PET-OMat-S (machine-learned potential) gives Sc6NiPt3Cu6 (space group P-6) a speed of sound (shear waves, polycrystal) of 2.092 km s⁻¹ and a θ_D^el of 272.3 K.

PET-OMat-S (machine-learned potential) gives Fe2Co5Ni2Pd3 (space group C2/m) a speed of sound (shear waves, polycrystal) of 2.752 km s⁻¹ and a θ_D^el of 397.2 K.

DFT (r2SCAN) gives BaGeAsP (space group I212121) a speed of sound (shear waves, polycrystal) of 2.171 km s⁻¹ and a θ_D^el of 239.7 K.

PET-OMat-S (machine-learned potential) gives CoIr2Cu3Al3 (space group Fmm2) a speed of sound (shear waves, polycrystal) of 2.623 km s⁻¹ and a θ_D^el of 372.2 K.

DFT (r2SCAN) gives Mg5Zr2Ta2 (space group Immm) a speed of sound (shear waves, polycrystal) of 2.758 km s⁻¹ and a θ_D^el of 328.0 K.

MACE-MPA-0 (machine-learned potential) gives Li3Al2GaO6 (space group Cm) a speed of sound (shear waves, polycrystal) of 3.753 km s⁻¹ and a θ_D^el of 564.9 K.

MACE-MPA-0+D3(BJ) (machine-learned potential) predicts that ordered In0.2Ga0.8Sb (space group Imm2) has a speed of sound (shear waves, polycrystal) of 2.057 km s⁻¹ and a θ_D^el of 220.7 K.

PET-OMAD-S (machine-learned potential) predicts that BaSr3Se3Te (space group Immm) has a speed of sound (shear waves, polycrystal) of 2.191 km s⁻¹ and a θ_D^el of 225.9 K.

DFT (r2SCAN) predicts that Mg3Cd3SSe5 (space group Cm) has a speed of sound (shear waves, polycrystal) of 1.958 km s⁻¹ and a θ_D^el of 219.0 K.

Stillinger-Weber (force field) gives ordered ZnSe0.25Te0.25S0.5 (space group Cm) a speed of sound (shear waves, polycrystal) of 2.709 km s⁻¹ and a θ_D^el of 318.0 K.

PET-OMAD-S (machine-learned potential) predicts that PdCu3Au (space group Cm) has a speed of sound (shear waves, polycrystal) of 1.833 km s⁻¹ and a θ_D^el of 260.7 K.

MACE-MPA-0 (machine-learned potential) predicts that Mo12RhPb3 (space group Fm-3) has a speed of sound (shear waves, polycrystal) of 2.584 km s⁻¹ and a θ_D^el of 338.5 K.